A15 Cr3Si, arsenic dopant on a silicon site, 1 out of 8 by PET-OMat-S (machine-learned potential) -> substitution energy 0.8 eV
tin germanide SnGe7 [No. 160], gallium dopant on a tin site, 1 out of 4 by PBE (remark: doubtful: it includes the strain energy of another functional's geometry) -> substitution energy -0.3 eV
Si4C3Ge [No. 115], phosphorus dopant on a carbon site (site 2 of 2), 1 out of 12 by r²SCAN (remark: doubtful: it includes the strain energy of another functional's geometry) -> substitution energy 1.7 eV
ScTaC2 [R-3m], S substituting for C, 1 in 14 by r²SCAN -> substitution energy -1.1 eV
spinel CdCr2O4 [Fd-3m], In substituting for Cd, 1 in 4 by vdW-DF (remark: doubtful: it includes the strain energy of another functional's geometry) -> substitution energy 0.9 eV
cobalt nickel silicide Co3NiSi4 [No. 146], gold dopant on a nickel site, 1 out of 4 by WC (remark: doubtful: it includes the strain energy of another functional's geometry) -> substitution energy 3.0 eV
tungsten molybdenum silicide W3MoSi8 [No. 65], arsenic dopant on a silicon site (next to 1 Mo, 5 Si and 4 W), 1 out of 24 by PW91 (remark: doubtful: it includes the strain energy of another functional's geometry) -> substitution energy 1.2 eV
Ge2Si3C3Sn2 [No. 156], phosphorus dopant on a carbon site (site 1 of 3), 1 out of 9 by PBE (remark: doubtful: it includes the strain energy of another functional's geometry) -> substitution energy -0.2 eV
SiGe [No. 44], indium dopant on a silicon site (site 1 of 3), 1 out of 15 by PBEsol -> substitution energy 0.9 eV
SnGe6Si3 [No. 160], bismuth dopant on a germanium site (site 3 of 6), 1 out of 18 by r²SCAN -> substitution energy 1.4 eV
cubic perovskite CsCdF3, barium dopant on a cesium site, 1 out of 8 by SevenNet-0 (machine-learned potential) -> substitution energy -3.1 eV
ScSbO4 [I-4], Cd substituting for Sc, 1 in 8 by r2SCAN+D3(BJ)-ATM -> substitution energy 8.8 eV
body-centered cubic Nb, substitutional titanium, 1 out of 32 by PET-OMAD-S (machine-learned potential) -> substitution energy 0.1 eV
HfZrSi2O8 [No. 82], gallium dopant on a silicon site (site 1 of 2), 1 out of 4 by PBE -> substitution energy 4.6 eV
chalcopyrite CuGaSe2, germanium dopant on a gallium site, 1 out of 8 by r²SCAN (remark: doubtful: it includes the strain energy of another functional's geometry) -> substitution energy 1.8 eV
cadmium tin telluride CdSnTe3 [No. 160], antimony dopant on a tin site, 1 out of 7 by r²SCAN (remark: doubtful: it includes the strain energy of another functional's geometry) -> substitution energy 0.2 eV
GeSb2Se2Te2 [R-3m], Bi substituting for Se, 1 in 8 by LAK (remark: doubtful: it includes the strain energy of another functional's geometry) -> substitution energy 0.7 eV
β-GaS, lead dopant on a gallium site, +1% (0001) epitaxial strain, dopant fraction 1/16 by PBE+D3(BJ) -> substitution energy 2.1 eV
Cd5S2SeTe2 [No. 8], phosphorus dopant on a sulfur site (site 2 of 2), 1 out of 6 by r²SCAN -> substitution energy 2.0 eV
strontium copper phosphide SrCuP [No. 194], sulfur dopant on a phosphorus site, 1 out of 8 by LDA (remark: doubtful: it includes the strain energy of another functional's geometry) -> substitution energy -0.5 eV
gallium aluminum arsenide GaAlAs2 [No. 31], tin dopant on a gallium site, 1 out of 8 by PET-MAD-S 1.6+D3(BJ) (machine-learned potential) -> substitution energy 0.8 eV
β-Si3N4 [P63/m], S substituting for N (site 1 of 2), 1 in 16 by MACE-MPA-0 (machine-learned potential) -> substitution energy 3.2 eV
barium zirconium lead oxide Ba2ZrPbO6 [No. 225], lanthanum dopant on a barium site, 1 out of 8 by PBEsol -> substitution energy 0.0 eV
MoVSeTe3 [P3m1], P substituting for Te (site 1 of 3), 1 in 12 by MACE-MPA-0 (machine-learned potential) (remark: doubtful: it includes the strain energy of another functional's geometry) -> substitution energy 0.3 eV
sodium silver chloride Na3Ag2Cl5 [No. 12], magnesium dopant on a sodium site (site 1 of 2), 1 out of 9 by PET-OMAD-S (machine-learned potential) -> substitution energy 0.6 eV
rock-salt TiC, hafnium dopant on a titanium site, 1 out of 16 by PBEsol -> substitution energy 0.3 eV
titanium silicide TiSi [No. 65], bismuth dopant on a silicon site, 1 out of 16 by SCAN (remark: doubtful: it includes the strain energy of another functional's geometry) -> substitution energy 1.7 eV
cubic AlAs, zinc dopant on an aluminum site, 1 out of 16 by PET-OMat-S (machine-learned potential) -> substitution energy 0.9 eV
zirconium tantalum niobium nitride Zr2TaNbN4 [No. 25], hafnium dopant on a niobium site, 1 out of 4 by PET-MAD-S 1.6 (machine-learned potential) -> substitution energy -1.2 eV
LaRu2Si2 [I4/mmm], Au substituting for Ru, 1 in 10 by PBE -> substitution energy 0.7 eV
B1 HfC, titanium dopant on a hafnium site, 1 out of 16 by TPSS (remark: doubtful: it includes the strain energy of another functional's geometry) -> substitution energy 0.6 eV
Ga4Sb3P [No. 215], cadmium dopant on a gallium site, 1 out of 16 by r²SCAN -> substitution energy 0.7 eV